Computed values

Within LC-ωPBE-D3(BJ)/SMD//B3LYP-D4, the wet chemical oxidation of the Si-Si bond in silicon (cluster model SiH(SiH3)2-SiH3) by aqueous HO2⁻ (1 additional explicit water molecule(s), etchant 1 mol/L, stepwise oxidation) (remark: this method missed its lab check; in ωB97M-V/SMD it lies below a neighboring minimum, so is no barrier from that side; with so few waters the separated reactants lie too high, so the etchant seems too reactive) is found to have a Gibbs free energy of the first transition state (Si-O bond formation) relative to the separated reactants at 25 °C of 33.6 kJ mol⁻¹.

Within r2SCAN-D4/SMD//B3LYP-D4, the aqueous oxidation of the Si-H bond of SiH(NH2)2-H (a cluster model of hydrogen-rich nitride or polysilazane) by peracetic acid (stepwise oxidative pathway, 1 M etchant, 3 added explicit waters) (remark: this method missed its lab check; no saddle was found, so a constrained structure stands in for it; in ωB97M-V/SMD it lies below a neighboring minimum, so is no barrier from that side) is found to have a Gibbs free energy of the first transition state (Si-O bond formation) relative to the separated reactants at 25 °C of 20.0 kJ mol⁻¹.

Within ωB97M-V/C-PCM//B3LYP-D4, the Si–H bond-breaking reaction of SiH2(OH)-H with HF in water (3 extra explicit H2O, [etchant] = 1 M, associative pathway) (remark: this method missed its lab check; in ωB97M-V/SMD it lies below a neighboring minimum, so is no barrier from that side) is found to have a first transition-state Gibbs energy referenced to infinitely separated reactants (silicon–fluorine bond formation and 2 hydrogen transfers, 25 °C) of 60.1 kJ mol⁻¹.

Within r2SCAN-D4/SMD//B3LYP-D4, the aqueous cleavage of the Si-Si bond of SiHF-Si on an edge of a ten-atom cage cut from silicon and capped with H, as on a (100) face (a cluster model of silicon) by F⁻ with NH4⁺ (3 further explicit waters, etchant at 1 mol/L, its parts already together, associative path) (remark: this method missed its lab check; no saddle was found, so a constrained structure stands in for it) is found to have a Gibbs free energy of the first transition state (Si-F bond formation) relative to the separated reactants at 25 °C of 29.4 kJ mol⁻¹.

Within r2SCAN-D4/SMD//B3LYP-D4, Si-H bond oxidation by ClO⁻ in water (Si cluster model Si(SiH3)2F-H) (stepwise oxidative pathway, 1 M etchant, 3 added explicit waters) (remark: this method missed its lab check; no saddle was found, so a constrained structure stands in for it) is found to have a Gibbs free energy of the first transition state (Si-O bond formation) relative to the separated reactants at 25 °C of 36.6 kJ mol⁻¹.

Within ωB97M-V/C-PCM//B3LYP-D4, the aqueous cleavage of the Sn-O bond of Sn(CH3)(OH)2-OSn(OH)2CH3 (a cluster model of a tin-oxo resist) by HF with H3O⁺ (3 further explicit waters, etchant at 1 mol/L, its parts already together, a path on which the metal first binds the new group) (remark: this method missed its lab check; the vibrations don't confirm a saddle; includes the metal's uptake of water; the metal may hold too few waters; forms with a further bridge, which can be much lower, were left out) is found to have a Gibbs free energy difference ΔG at 25 °C of transition state 1 (Sn-F formation accompanied by H transfer) with respect to the sum of the isolated reactants of -64.2 kJ mol⁻¹.

Within r2SCAN-D4/SMD//B3LYP-D4, the aqueous cleavage of the Si-O bond of SiF3-OSiH3 (a cluster model of SiO2) by OH⁻ (4 further explicit waters, etchant at 1 mol/L, associative path) (remark: this method missed its lab check; no saddle was found, so a constrained structure stands in for it; in ωB97M-V/SMD it lies below a neighboring minimum, so is no barrier from that side) is found to have a Gibbs free energy difference ΔG at 25 °C of transition state 1 (Si-O formation accompanied by H transfer) with respect to the sum of the isolated reactants of 26.3 kJ mol⁻¹.

aqueous Ti-O scission with F⁻ as the etching species (Ti(OH)3-OTi(OH)3 cluster for TiO2) (3 additional explicit water molecules, 1 M etchant, pathway in which the metal first binds the incoming group) was studied in LC-ωPBE-D3(BJ)/SMD//B3LYP-D4 (remark: this method missed its lab check; includes the metal's uptake of water; the metal may hold too few waters; forms with a further bridge, which can be much lower, were left out), where its Gibbs free energy of the first transition state (Ti-F bond formation) relative to the separated reactants at 25 °C equals 24.2 kJ mol⁻¹ and its relative free energy of the product complex (PC) at 25 °C, with the sum of the isolated reactants set to zero equals 14.4 kJ mol⁻¹.

Within ωB97M-V/SMD//B3LYP-D4, the aqueous cleavage of the Si-O bond of Si(C(CH3)3)(OH)2-OSiH3 (a cluster model of a low-k film or a silane's monolayer) by water (model with 3 extra explicit waters, reacting associatively in pure water) (remark: this method missed its lab check; in ωB97M-V/SMD it lies below a neighboring minimum, so is no barrier from that side) is found to have a first transition-state Gibbs energy referenced to infinitely separated reactants (silicon–oxygen bond formation and 2 hydrogen transfers, 25 °C) of 115.2 kJ mol⁻¹ and a G_rel of transition state 2 (H transfer and Si–O bond rupture, 25 °C, zero at the isolated reactants) of 112.5 kJ mol⁻¹.

Si-Si bond cleavage in SiH(SiH3)2-SiH3 (a cluster model of silicon) by F⁻ in aqueous solution (1 explicit waters beyond the reactants, c(etchant) = 1 mol/L, associative) was studied in r2SCAN-D4/SMD//B3LYP-D4 (remark: this method missed its lab check; no saddle was found, so a constrained structure stands in for it; with so few waters the separated reactants lie too high, so the etchant seems too reactive), where its Gibbs free energy of the first transition state (Si-F bond formation) relative to the separated reactants at 25 °C equals 20.9 kJ mol⁻¹.

Within DLPNO-CCSD(T)/CBS//B3LYP-D4 plus ωB97M-V/SMD solvation, the aqueous cleavage of the Ge-O bond of GeH2(SiH3)-OH (a cluster model of SiGe) by water (3 further explicit waters, in pure water, associative path) (remark: this method missed its lab check; in ωB97M-V/SMD it lies below a neighboring minimum, so is no barrier from that side) is found to have a first transition-state Gibbs energy referenced to infinitely separated reactants (germanium–oxygen bond formation and 2 hydrogen transfers, 25 °C) of 117.8 kJ mol⁻¹ and a Gibbs free energy ΔG at 25 °C of the second transition state, involving cleavage of the Ge–O bond and 2 hydrogen transfers, referenced to infinitely separated reactants of 117.3 kJ mol⁻¹.

Within LC-ωPBE-D3(BJ)/SMD//B3LYP-D4, aqueous OH⁻ attack on the Si-H bond of Si(SiH3)2F-H, a cluster model of silicon, in the presence of N(CH3)4⁺ (associative route in 1 M pre-associated etchant with 3 extra explicit solvent waters) (remark: this method missed its lab check; no saddle was found, so a constrained structure stands in for it) is found to have a Gibbs free energy difference ΔG at 25 °C of transition state 1 (Si-O formation accompanied by H transfer) with respect to the sum of the isolated reactants of 22.8 kJ mol⁻¹.